Computed values

crystal & theory & remark & result \\
\hline
Hg$_{0.25}$Zn$_{0.75}$S$_{0.125}$Te$_{0.875}$/magnesium sulfide interface grown on Hg$_{0.1875}$Cd$_{0.8125}$S(110) & HSE06 with spin–orbit coupling & - & electron barrier from the first layer into the second 0.338 eV; hole barrier from the first layer into the second 2.45 eV; calculated first layer's gap 1.20 eV; calculated second layer's gap 3.98 eV \\
calcium stannate/BiGa$_{0.5}$In$_{0.5}$O$_3$ interface grown on SrHf$_{0.25}$Ti$_{0.75}$O$_3$(001) & a dielectric-dependent hybrid with spin–orbit coupling & this method failed a lab check: barrier for electrons & electron barrier from the first layer into the second 0.229 eV \\
GaAs$_{0.0625}$Sb$_{0.9375}$/aluminum arsenide interface grown on In$_{0.4875}$Ga$_{0.5125}$As(001) & HSE06 with spin–orbit coupling & - & electron barrier from the first layer into the second -0.281 eV; hole barrier from the first layer into the second 1.29 eV; calculated first layer's gap 0.666 eV; calculated second layer's gap 1.67 eV \\
In$_{0.625}$Al$_{0.375}$P/GaAs$_{0.9375}$Sb$_{0.0625}$ interface grown on GaAs(001) & HSE06 with spin–orbit coupling & - & electron barrier from the first layer into the second -0.335 eV; hole barrier from the first layer into the second -0.717 eV; calculated first layer's gap 2.19 eV; calculated second layer's gap 1.13 eV \\
β-Ga$_2$O$_3$/β-Al$_{1.5}$In$_{0.5}$O$_3$ interface grown on β-Ga$_2$O$_3$($\bar{2}$01) & a dielectric-dependent hybrid with spin–orbit coupling & - & electron barrier from the first layer into the second 1.01 eV; calculated first layer's gap 5.05 eV; calculated second layer's gap 6.11 eV \\
Si$_{0.21875}$Ge$_{0.78125}$/silicon interface grown on Si$_{0.5}$Ge$_{0.5}$(001) & HSE06 with spin–orbit coupling & - & electron barrier from the first layer into the second -0.599 eV; hole barrier from the first layer into the second 0.560 eV; calculated first layer's gap 0.832 eV; calculated second layer's gap 0.793 eV \\
Al$_{0.25}$Ga$_{0.75}$N/In$_{0.1875}$Ga$_{0.8125}$N interface grown on GaN(10$\bar{1}$0) & HSE06 with spin–orbit coupling & - & electron barrier from the first layer into the second -0.728 eV; calculated first layer's gap 3.62 eV \\
InAs/AlAs on In0.962Ga0.038P(110) & HSE06 with spin–orbit coupling & - & electron barrier from the first layer into the second 0.838 eV; hole barrier from the first layer into the second 0.610 eV; calculated first layer's gap 0.372 eV; calculated second layer's gap 1.82 eV \\
indium arsenide/AlAs$_{0.1875}$Sb$_{0.8125}$ interface grown on AlSb(001) & HSE06 with spin–orbit coupling & - & electron barrier from the first layer into the second 1.27 eV; hole barrier from the first layer into the second -0.0868 eV; calculated first layer's gap 0.175 eV; calculated second layer's gap 1.36 eV \\
In0.375Ga0.625As/In0.625Al0.25Ga0.125P on In0.25Ga0.75As(001) & HSE06 with spin–orbit coupling & - & electron barrier from the first layer into the second 0.601 eV; hole barrier from the first layer into the second 0.630 eV; calculated first layer's gap 0.770 eV; calculated second layer's gap 2.00 eV \\
In$_{0.375}$Ga$_{0.625}$As/aluminum arsenide interface grown on In$_{0.125}$Al$_{0.875}$As(001) & HSE06 with spin–orbit coupling & - & electron barrier from the first layer into the second 0.487 eV; hole barrier from the first layer into the second 0.638 eV; calculated first layer's gap 0.788 eV; calculated second layer's gap 1.91 eV \\
Si$_{0.1875}$Ge$_{0.6875}$Sn$_{0.125}$/silicon interface grown on Si$_{0.78125}$Ge$_{0.21875}$(001) & HSE06 with spin–orbit coupling & - & electron barrier from the first layer into the second -0.360 eV; calculated second layer's gap 0.979 eV \\
In$_{0.3125}$Ga$_{0.6875}$As/In$_{0.25}$Al$_{0.375}$Ga$_{0.375}$As interface grown on In$_{0.25}$Al$_{0.75}$As(001) & HSE06 with spin–orbit coupling & - & electron barrier from the first layer into the second 0.427 eV; hole barrier from the first layer into the second 0.207 eV; calculated first layer's gap 0.801 eV; calculated second layer's gap 1.43 eV \\
In$_{0.75}$Ga$_{0.25}$As/In$_{0.1875}$Al$_{0.8125}$As$_{0.625}$Sb$_{0.375}$ interface grown on In$_{0.625}$Ga$_{0.375}$As(001) & HSE06 with spin–orbit coupling & - & electron barrier from the first layer into the second 1.12 eV; hole barrier from the first layer into the second 0.0468 eV; calculated first layer's gap 0.438 eV; calculated second layer's gap 1.60 eV \\
InAs$_{0.875}$Sb$_{0.125}$/In$_{0.25}$Al$_{0.75}$As$_{0.75}$Sb$_{0.25}$ interface grown on InAs(001) & HSE06 with spin–orbit coupling & - & electron barrier from the first layer into the second 0.975 eV; hole barrier from the first layer into the second 0.122 eV; calculated first layer's gap 0.136 eV; calculated second layer's gap 1.23 eV \\
Si$_{0.5}$Ge$_{0.5}$/Si$_{0.5}$Ge$_{0.40625}$Sn$_{0.09375}$ interface grown on Si$_{0.5}$Ge$_{0.5}$(001) & HSE06 with spin–orbit coupling & - & electron barrier from the first layer into the second -0.00312 eV; hole barrier from the first layer into the second -0.226 eV; calculated first layer's gap 0.968 eV; calculated second layer's gap 0.739 eV \\